Simulation summary

crystal; symmetry; case; experiment; functional; calculated band gap [eV]
BaAg2GeS4; #121; -; band gap 2.02 eV (tetragonal); DFT (LDA); 0.37
Ti2WRu; #123; -; -; optB88-vdW; 0.00
BaGa2Al4; -; (110) slab, ≈9-Å-thick layer with the outermost Ga substituted by Ge, indices in the ordered crystal's lattice basis; -; MS-B86bl; 0.00
KHO; #14; -; -; optB88-vdW; 3.92